Al4N3P in Pm, neutral N(P) center, +1.5% biaxial epitaxial strain on (001) (ordered-phase indexing), 32-atom simulation cell / DFT (PBE) / average outward relaxation of the first-neighbor shell around the defect: -0.308 Å / greatest distance moved by any host atom: 0.364 Å
LiBe2 in Fd-3m, neutral v(Li) center, cell size N_atoms = 48 / DFT (PBE) / average outward relaxation of the first-neighbor shell around the defect: -0.004 Å / greatest distance moved by any host atom: 0.034 Å
SiGe in Pmma, neutral Si vacancy, 32-atom cell / DFT (PBE) / average outward relaxation of the first-neighbor shell around the defect: -0.177 Å / greatest distance moved by any host atom: 0.293 Å
AlCuNi in P3m1, neutral Al(Ni) center, cell size N_atoms = 27 / DFT (r2SCAN) / average outward relaxation of the first-neighbor shell around the defect: 0.009 Å / greatest distance moved by any host atom: 0.069 Å